First-principles data

Calculations on NbAg3 (P4/nmm) with r2SCAN (remark: without LO-TO splitting) yield a highest Γ-point phonon frequency of 211 cm⁻¹.